Computed values

| crystal | system | theory | remark | ⁶⁷Zn quadrupolar coupling constant C_Q [MHz] | quadrupolar asymmetry parameter η_Q |
|---|---|---|---|---|---|
| low-density non-crystalline InGaZnO4 (mass density 5.53 g/cm³) | Zn atom (bonded to 4 O at 1.85 to 2.06 Å), quenched structure 7, no defects | r2SCAN | such values missed their lab check; a learned potential made the glass | -26.0 | 0.61 |